crystal	space group	case	functional	remark	E_vac − EF [eV]
MoNb2Ti(110) surface	Fm-3m, No. 225	11.3-Å-thick slab	DFT-PBEsol	-	4.57
In2PSb	Amm2	(110) surface, 6.4 Å film	DFT (r2SCAN)	-	4.34
ScLa4(110) surface	I4/mmm, No. 139	5.1-Å-thick slab	r2SCAN+SOC	-	2.75
V4W	R-3m	(10-11) surface, 10.6 Å film	hybrid DFT (HSE06)	-	3.75
Ga2Zn2Pt2Sc(0001) surface	R-3m, No. 166	20.7-Å-thick slab	r2SCAN+SOC	-	4.10
Au2Ti2C(10-11) surface	R-3m, No. 166	5.2-Å-thick slab	DFT (r2SCAN)	-	3.86
GaCoRhMn(110) surface	F-43m, No. 216	6.2-Å-thick slab	DFT-PBEsol	-	4.66
RuLiO3(100) surface	Pnma, No. 62	10.3-Å-thick slab	DFT (r2SCAN)	-	5.20
Al5Ag2Ni(11-20) surface	R3m, No. 160	5.7-Å-thick slab	HSE12	doubtful: the cells may differ in a second way, such as a distortion that only some of them made, so their differences needn't come from the stated change	4.36
GaNiAg2F8(010) surface	Cmmm, No. 65	7.4-Å-thick slab	DFT (r2SCAN)	-	7.46
Al4Ir5Mo(101) surface	P4/mmm, No. 123	5.7-Å-thick slab	DFT-PBEsol	-	4.26
SbSeCl	-	point defect S_{Cl} in a sheet, 1/12 substitution	MS1	doubtful	5.76
Zn4Pd2Pt3(10-10) surface	P-3m1, No. 164	11.1-Å-thick slab	BLYP	-	4.37
Sn3IrLa(100) surface	I4mm, No. 107	4.8-Å-thick slab	HSE12s	-	4.08
In2Te(010) surface	Cmcm, No. 63	6.5-Å-thick slab	MS0	-	4.48
Al2NiTa(110) surface	P4/mmm, No. 123	6.0-Å-thick slab	r2SCAN+rVV10	-	4.59
GaNi8Pt2(110) surface	C2/m, No. 12	6.9-Å-thick slab	DFT-PBEsol	-	4.95
Sn2NbS6	-	neutral point defect S_{Sn} in a sheet, cell size N_atoms = 27	optB88-vdW	doubtful	5.94
InAu4Sc2Mg	-	(11-20)-oriented film, ≈12-Å-thick layer, film plane {110} in the underlying cubic frame, outermost In exchanged for Al	DFT-PBEsol	-	4.04
Ru2Mo4NbTi(11-20) surface	R-3m, No. 166	4.4-Å-thick slab	DFT (r2SCAN)	-	4.39
Sn4Pd3(10-11) surface	R-3m, No. 166	3.7-Å-thick slab	DFT-PBEsol	-	4.31
Hf2SiAsTe2	P-4m2	sheet, 1 layer	DFT-PBEsol	-	4.71
MgSc2Au2	P4/mbm	(100) surface, 11.5 Å film	BLYP	-	2.61
Zr5C2N3(110) surface	I4/mmm, No. 139	9.2-Å-thick slab	DFT (r2SCAN)	-	2.55